DFT results

| Formula | Case | Functional | Energy change of the cation on relaxation from the neutral geometry [eV] | Change in anion energy upon geometry optimization from the neutral structure [eV] |
|---|---|---|---|---|
| gaseous NbF2 | name: niobium difluoride | ωB97M-V//ωB97X-D3(BJ) | -0.15 | -0.05 |